Computed values

HSE06@PBE run on ordered AlP₀.₈As₀.₂ [No. 44], uniaxial [100] strain of -3%, laterally clamped finished: calculated lowest direct band-gap energy E_dir = 1.866 eV
PBE+D3(BJ) run on HgBa₂B₂O₆ [No. 166], pressurized to 5 GPa finished: calculated lowest direct band-gap energy E_dir = 1.782 eV
DFT (PBEsol) run on S [P3221], at 4.5 GPa (remark: doubtful) finished: calculated lowest direct band-gap energy E_dir = 1.220 eV
PBE0 run on TiSi₃C₄ [No. 115] finished: calculated lowest direct band-gap energy E_dir = 2.925 eV
DFT-LDA run on SnMgS₂ [No. 129] finished: calculated lowest direct band-gap energy E_dir = 0.969 eV
r2SCAN+D3(BJ) run on ordered Cd₀.₂Zn₀.₈S₀.₂Se₀.₈ [No. 44] finished: calculated lowest direct band-gap energy E_dir = 1.705 eV
DFT-LDA run on ZrPtS4 [P2/m] finished: calculated lowest direct band-gap energy E_dir = 0.697 eV
r2SCAN meta-GGA run on titanium orthosilicate (TiSiO₄) [No. 5] finished: calculated lowest direct band-gap energy E_dir = 4.263 eV
WC run on ordered AlAs₀.₅Sb₀.₅ [No. 115] finished: calculated lowest direct band-gap energy E_dir = 0.637 eV
HSE06@PBE run on W2Mo2S7Se [P3m1], -1% biaxial strain in the (0001) plane finished: calculated lowest direct band-gap energy E_dir = 1.795 eV
r2SCAN meta-GGA run on antimony selenide (Sb₂Se₃), isolated sheet finished: calculated lowest direct band-gap energy E_dir = 1.044 eV
GW (G0W0@PBEsol) run on Be₂CaAs₂ [No. 164], -1% uniaxial strain parallel to [0001] finished: calculated lowest direct band-gap energy E_dir = 2.506 eV
MS2 run on Ce2TiO6 [P-3m1] finished: calculated lowest direct band-gap energy E_dir = 1.292 eV
DFT (PBEsol) run on ordered Sn₀.₅Si₀.₅O₂ [No. 3], uniaxial [010] strain of -4.5%, laterally clamped finished: calculated lowest direct band-gap energy E_dir = 2.155 eV
DFT (PBE) run on Na₇AgO₄ [No. 166] finished: calculated lowest direct band-gap energy E_dir = 1.031 eV
GLLB-SC run on NbTaO₅ [No. 10] finished: calculated lowest direct band-gap energy E_dir = 4.074 eV